r2SCAN run on Heusler Ru₂HfAl finished: bulk modulus = 211 GPa
r2SCAN+rVV10 run on NaCl-type CeP finished: bulk modulus = 66 GPa